crystal & space group & system & method & result \\
\hline
FeRu3Ga12 & No. 38 & (001)-plane biaxial strain: +2.4% & HSE06 & cell volume per atom 17.6 Å^3/atom \\
Sc2ZrN & Immm & - & r2SCAN+SOC & ΔH_f -1.02 eV/atom \\
ordered In0.75Al0.25P & No. 121 & (100)-plane biaxial strain: -0.8% & PBEsol & cell volume per atom 23.8 Å^3/atom \\
Pd5Sn & No. 12 & - & PBEsol & density of states N(E) averaged over approximately E_F ± 0.2 eV 0.711 states/eV per atom \\